formula & system & functional & remark & relative Gibbs energy of the post-reaction complex (25 °C, separated reactants as zero) [kJ mol⁻¹] \\
\hline
the aqueous cleavage of the Si-N bond of Si(OH)3-NH2 (a cluster model of silicon nitride) by water (helped by NH4⁺) & 3 further explicit waters, etchant at 1 mol/L, associative path & ωB97M-V/SMD//B3LYP-D4 & this method missed its lab check & -26.2 \\